First-principles data

crystal, space group, case, method, magnetic moment [μ_B/atom]
orthorhombic Mn₂NiHgAl₄, "Pmmm, no. 47", keeping the Mn₂NiZnAl₄ lattice, PBEsol, 0.46
hexagonal Zn₂InFeO₅, "P6₃/mmc, no. 194", -, r2SCAN, 0.56
rhombohedral AgCrS₂, "R3m, no. 160", -, revPBE, 0.75
cubic LiPbTiH₆, "F4̄3m, no. 216", (001) plane strained biaxially by +2%, PBE, 0.06